[HSE06-D3(BJ)//r²SCAN+rVV10] α-cristobalite SiO₂(101) with 4.9 single Si-OH groups per nm², reaction O-Hf(MeCp)2(OMe)* + H2O + H2O → O-Hf(MeCp)2(OH)* + MeOH + H2O (co-reactant's ligand exchange; following O-H* + Hf(MeCp)2Me(OMe) → O-Hf(MeCp)2(OMe)* + CH4; the grafted Hf is bonded to one O of the surface), 1.63 nm² cell (remark: r2SCAN+rVV10 missed its lab check on barriers; a higher saddle may lie on the way): energy barrier measured from the adsorbed state = 0.96 eV, apparent activation energy (TS relative to the separated reactants) = -0.23 eV, barrier for the back reaction of the adsorbed products = 0.16 eV, overall activation energy, largest rise from any state to a later one, with desorption included = 1.49 eV
[r²SCAN+rVV10] a-Al₂O₃ with an OH site density of 7.2 sites/nm², reaction C2H2N3* + H* → triazole at a full inhibitor layer of 1,2,4-triazole (bound by triazole + OH* → C2H2N3* + H2O; 2.7 per nm²), 1.11 nm² cell (remark: this method missed its lab check on layers' densities and losses; one patch of a glass that a learned potential made; the slab has a lower form): reaction barrier = 2.38 eV, reaction energy with products adsorbed = 1.03 eV, reaction energy to the separated products = 2.96 eV, by-product desorption energy = 1.93 eV
[r²SCAN+rVV10] H-Ge(100) surface (2×1, 1 H on each dimer atom), etch step (*Ge)2GeF2 + HF(g) + H2O(g) → (*Ge)GeF3 + *GeH + H2O(g) (HF breaking the Ge-Ge back bond, with H2O as the proton's relay; once the site has reacted with 1 HF), 1.28 nm² cell (remark: this method missed its lab check on barriers; a lower path may exist): activation energy Ea with respect to the adsorbed reactant state = 1.64 eV, E(TS) − E(separated reactants) = 0.61 eV, transition-state energy relative to the adsorbed products = 1.11 eV
[rev-vdW-DF2//r²SCAN+rVV10] (2×1) Si₀.₅Ge₀.₅(100) with one hydrogen atom chemisorbed on each atom of the surface dimers, etch step (*Si)GeH3 + *Si-H → *Si + *Si + GeH4(g) (GeH4 leaving, with a neighbour's H; once the site has reacted with 2 H2), at the Ge that starts bonded to H at 1.53, H at 1.53, H at 1.54 and Si at 2.39 Å, whose 2.39 Å bond breaks, 1.22 nm² cell (remark: r2SCAN+rVV10 missed its lab check on barriers; one random arrangement of the alloy): reaction barrier = 2.01 eV
[rev-vdW-DF2//r²SCAN+rVV10] Si(100)-(2×1), with one Cl on each dimer atom, etch step (*Ge)2(*SiCl)SiCl → the surface without it + SiCl2(g) (SiCl2 leaving, with its neighbour's Cl; Ge in place of two of the site's Si neighbours), 1.18 nm² cell (remark: r2SCAN+rVV10 missed its lab check on barriers; for the first to leave a perfect terrace; the saddle may be that of another motion): energy barrier = 3.99 eV, activation energy of the reverse reaction, measured from an intermediate = 1.09 eV, overall energy barrier, desorption included (largest energy rise from any state to any later state) = 4.40 eV
[optB88-vdW//r²SCAN+rVV10] β-Si3N4(0001) with 6.0 OH and 6.0 NH per nm², reaction O-H* + HfCp(NMe2)3 → O-Hf(NMe2)3* + CpH (HfCp(NMe2)3 = (cyclopentadienyl)tris(dimethylamido)hafnium), 1.50 nm² cell (remark: r2SCAN+rVV10 missed its lab check on barriers; an approximate top, which may be no true saddle; the slab has a lower form): reaction barrier from the adsorbed state = 1.03 eV, apparent barrier (transition state vs. separated reactants) = 0.14 eV
[HSE06-D3(BJ)//r²SCAN+rVV10] H-covered 4H-SiC(0001) with bilayer steps, apart from the reacting sites, reaction SiH2Cl2(g) → SiHCl2* + H* (dissociative adsorption; SiHCl2 goes to the C atom and H to the Si atom) at an atom of a step's edge and the lower terrace's nearest (bare C and bare Si), 2.62 nm² cell (remark: r2SCAN+rVV10 missed its lab check on barriers; a barrierless path may exist; a lower path may exist): energy barrier measured from the adsorbed state = 0.02 eV, apparent activation energy (TS relative to the separated reactants) = -0.67 eV, activation energy of the reverse reaction = 3.06 eV, maximum uphill energy along the reaction pathway, from any state to any later one = 0.02 eV
[rev-vdW-DF2//r²SCAN+rVV10] clean W(110) surface, reaction Si2Cl6 → Si2Cl5* + Cl*, 1.13 nm² cell (remark: r2SCAN+rVV10 missed its lab check on barriers; a lower, reacted state exists): reaction barrier from the adsorbed state = 0.13 eV
[RPBE//r²SCAN+rVV10] clean Cu(111) surface, reaction C2H5* → C2H4 + H* at a full inhibitor layer of iodoethane (bound by EtI → C2H5* + I*; 2.7 per nm²), 1.48 nm² cell (remark: r2SCAN+rVV10 missed its lab check on layers' densities and losses): reaction barrier = 0.88 eV, reaction energy with products adsorbed = 0.43 eV, reaction energy to the separated products = -0.02 eV, by-product desorption energy = -0.46 eV
[ωB97M-V//r²SCAN+rVV10] clean GaAs(110), reaction PH3(g) → PH2* + H* (dissociative adsorption; PH2 goes to the Ga atom and H to the As atom) at two bonded surface atoms (bare Ga and bare As), 1.35 nm² cell (remark: r2SCAN+rVV10 missed its lab check on barriers): energy barrier measured from the adsorbed state = 1.69 eV, apparent activation energy (TS relative to the separated reactants) = 0.90 eV, activation energy of the reverse reaction = 1.45 eV
[r²SCAN+rVV10] clean Ru(0001) surface, reaction IMe → C5H7N2* + H* (by C-H scission; IMe = 1,3-dimethylimidazol-2-ylidene), 1.01 nm² cell (remark: this method missed its lab check on barriers): reaction barrier from the adsorbed state = 0.74 eV, apparent barrier (transition state vs. separated reactants) = -2.39 eV
[optB88-vdW//r²SCAN+rVV10] a-Ta₂O₅ with an OH site density of 4.7 sites/nm², reaction MoOCl4 → MoOCl3* + Cl* (with one of the surface's O pulled off it and onto the Mo), 1.27 nm² cell (remark: r2SCAN+rVV10 missed its lab check on barriers; a lower path may exist; includes a surface proton's move; one patch of a glass that a learned potential made; the slab has a lower form): reaction barrier from the adsorbed state = 0.40 eV